DFT results

formula & case & method & remark & ¹⁷O Fermi contact term [MHz] & b(¹⁷O) in A∥ = a + 2b [MHz] & ¹⁷O NQCC [MHz] & quadrupolar asymmetry parameter ηQ & spin density integrated over the atom's Voronoi cell [electrons] & s-orbital spin population in the atom's PAW sphere [electrons] \\
\hline
α-quartz SiO₂ & Ga_{Si}–Hᵢ center, charge -1, spin 1/2, about C1 symmetry, nucleus: O with 1 Si at 1.58 Å and 1 Ga at 1.84 Å, 1.84 Å from the atom with the most spin & HSE06 hybrid DFT & this charge is never the stable one & -62.9 & -13.1 & -3.60 & 0.87 & 0.081 & 0.007 \\